| Compound | Symmetry | System | Theory | Transition level ε(1-/1+) measured from the VBM [eV] | Transition level ε(1-/1+) measured down from the CBM [eV] |
|---|---|---|---|---|---|
| SnPO$_{3}$F (stannous monofluorophosphate) | No. 14 | Cl incorporated on the O sublattice (ClO), Wyckoff position 4e at (0.24, 0.58, 0.98) | r²SCAN+rVV10 with HSE06 band edges | 2.64 | 1.81 |